Calculated properties

Task: estimate the HSE06 ΔSCF result for an N atom (bonded to 1 Si at 1.84 Å and 3 Ga at 1.97 to 2.06 Å; 2.4 Å from the defect's centre; 0.3 Å into the GaN from the interface at the N face (000-1) of GaN) at interstitial H (charge -1; 2.0 Å into the GaN from the interface at the N face (000-1) of GaN) in a stack of SiO2 on the polar faces of GaN (remark: atoms' shifts narrowly missed their lab check; one small model of the interface).
Answer: N 1s core-level shift relative to the mean binding energy inside defect-free GaN -0.52 eV

Q: What does B2GP-PLYP-D3(BJ)//ωB97X-D3(BJ) give for the gas-phase dissociative ionization e⁻ + B(OMe)2 → B(OMe)⁺ + OCH3 + 2 e⁻ (remark: not checked against measurements)?
A: The minimum energy thermochemically required for the reaction at 0 K is 12.51 eV.